Calculated properties

With r2SCAN, we obtain for HfBi12O20 (I23) (+2.4% isotropic strain within the (001) plane) a density ρ of 8.906 g cm⁻³, a mean distance to the closest neighbouring atom of 2.079 Å, a distance from bismuth to the closest atom in its first coordination shell of 2.067 Å, a distance from bismuth to the furthest atom in its first coordination sphere of 2.264 Å and a strain along the (001) plane normal of -0.941 %.
Calculations on Au2Co7 (P-31m) (keeping the Pd7Au2 lattice) with HSE12s yield a density of states within about 0.2 eV of the Fermi energy of 0.424 states/eV per atom, a spin polarization near EF of -43.27 % and a maximum local spin moment of 2.571 μ_B.
Calculations on MnCu2Pt2 (R-3m) (keeping the Pt2Cu2Al lattice) with PET-OMat-S (machine-learned potential) yield a bulk modulus B of 156 GPa.
With DSH, we obtain for Ga2SiGeO6 (P31m) (pressurized to 3 GPa) a theoretical band gap Eg of 6.26 eV.